Computed values

Ru2Te (P63/mmc) was studied in LDA, where its D(E) averaged from about 0.2 eV below to about 0.2 eV above E<sub>F</sub> equals 0.995 states/eV per atom.

Within r²SCAN, Zr<sub>2</sub>CoGe (P2<sub>1</sub>/m) is found to have a D(E) averaged from about 0.2 eV below to about 0.2 eV above E<sub>F</sub> of 0.911 states/eV per atom.

Zr<sub>2</sub>Si (P6<sub>3</sub>/mmc) was studied in PBEsol, where its D(E) averaged from about 0.2 eV below to about 0.2 eV above E<sub>F</sub> equals 0.395 states/eV per atom and its E − E(I4/mcm) equals 172.7 meV atom⁻¹.

Within r2SCAN+SOC, SrAu2Ga2 (P4/nmm) is found to have a D(E) averaged from about 0.2 eV below to about 0.2 eV above E<sub>F</sub> of 0.410 states/eV per atom.

Ti<sub>2</sub>MoSe<sub>2</sub>Te<sub>4</sub> (P3m1) was studied in LDA, where its D(E) averaged from about 0.2 eV below to about 0.2 eV above E<sub>F</sub> equals 0.549 states/eV per atom.

Within LDA, L12 AlCo<sub>3</sub> (+1.5% equibiaxial strain in (001)) is found to have a D(E) averaged from about 0.2 eV below to about 0.2 eV above E<sub>F</sub> of 1.764 states/eV per atom, a Fermi velocity averaged over the Fermi surface of 1.566 10⁵ m/s, an electron spin polarization in an energy window around E<sub>F</sub> of -58.33 %, a maximum local spin moment of 1.260 μB, a magnetocrystalline anisotropy energy (positive for an easy axis) of 0.020 meV atom⁻¹ and a magnetocrystalline anisotropy energy density (positive for an easy axis) of 0.296 MJ/m³.

VTiMoS<sub>6</sub> (P3m1) was studied in LDA, where its D(E) averaged from about 0.2 eV below to about 0.2 eV above E<sub>F</sub> equals 0.447 states/eV per atom, its electron spin polarization in an energy window around E<sub>F</sub> equals -6.42 % and its maximum local spin moment equals 0.140 μB.

Within r²SCAN, Ga4NPSb2 (R3m) is found to have a D(E) averaged from about 0.2 eV below to about 0.2 eV above E<sub>F</sub> of 0.124 states/eV per atom.